Calculated properties

With DD-PBE0 on HSE06 geometries, we obtain for fluorine substituting for oxygen paired with fluorine substituting for oxygen in α-quartz GeO2 (P3_121) (charge -1, spin 1/2, about C1 symmetry, nucleus: Ge with 3 O at 1.81 to 1.82 Å and 1 Ge at 2.67 Å, 2.67 Å from the atom with the most spin) (remark: this charge is never the stable one) a ⁷³Ge quadrupolar coupling constant of 49.7 MHz and a net spin within the atom's Voronoi cell of 0.294 electrons.